NaBiFeTaO6 [R3] by r²SCAN+U => theoretical minimum direct band gap 2.56 eV, theoretical energy gap including spin-orbit interaction 2.38 eV
NiGa12O19 [R-3] by HSE06 => theoretical minimum direct band gap 3.58 eV, theoretical energy gap including spin-orbit interaction 3.51 eV